First-principles data

- m-hafnia, Hg_{Hf} defect, total spin moment of 1 μB in the -3 charge state and 0 μB in the -4 charge state, with a metastable structure in the -4 charge state: HSE06 hybrid DFT (remark: one charge is never the lowest (negative U); one vibration describes it poorly; such barriers missed their lab check, and real ones can be far lower) classical capture barrier from the configuration-coordinate curves (electron capture at charge -3) 0.50 eV, Marcus capture barrier (electron capture at charge -3) 0.14 eV
- wurtzite GaN (P63mc), As on N's site, net spin 1 μB at charge +1 and 0 μB at charge 0: DD-r²SCAN (remark: from an extrapolated curve; such barriers missed their lab check, and real ones can be far lower) classical capture barrier from the configuration-coordinate curves (hole capture at charge 0) 0.03 eV
- β-silicon nitride, Nb_{Si} defect, total magnetic moment 1 μB for q = 0 and 2 μB for q = -1: DD-r²SCAN (remark: from an extrapolated curve; such barriers missed their lab check, and real ones can be far lower) classical capture barrier from the configuration-coordinate curves (electron capture at charge 0) 0.96 eV
- silicon, nearest-neighbor B_{Si}–In_{Si} pair, total magnetic moment 1 μB for q = -1 and 0 μB for q = -2: DD-r²SCAN (remark: the pair isn't bound at some charges; such barriers missed their lab check, and real ones can be far lower) classical capture barrier from the configuration-coordinate curves (electron capture at charge -1) 0.15 eV, Marcus capture barrier (electron capture at charge -1) 0.21 eV, Marcus capture barrier (hole capture at charge -2) 0.40 eV
- 4H-silicon carbide (#186), nearest-neighbor Ti_{Si}–V_{C} pair, hk pair with h on the C sublattice and k on the Si sublattice, net magnetic moment 0 μB when the charge is +2 and 1 μB when it is +1: HSE06 hybrid DFT (remark: from an extrapolated curve; such barriers missed their lab check, and real ones can be far lower) classical capture barrier from the configuration-coordinate curves (electron capture at charge +2) 2.10 eV
- β-gallium(III) oxide, Ga_{i} defect, total magnetic moment 1 μB for q = +2 and 0 μB for q = +1: DD-r²SCAN (remark: one charge is never the lowest (negative U); from an extrapolated curve; such barriers missed their lab check, and real ones can be far lower) classical capture barrier from the configuration-coordinate curves (electron capture at charge +2) 0.01 eV
- alpha-quartz SiO2 (P3221), P on Si's site, net spin 0 μB at charge +1 and 1 μB at charge 0: DD-r²SCAN (remark: one charge is never the lowest (negative U); the carrier changes its orbital on the way; from an extrapolated curve; such barriers missed their lab check, and real ones can be far lower) classical capture barrier from the configuration-coordinate curves (electron capture at charge +1) 0.31 eV, Marcus capture barrier (electron capture at charge +1) 0.24 eV, Marcus capture barrier (hole capture at charge 0) 0.85 eV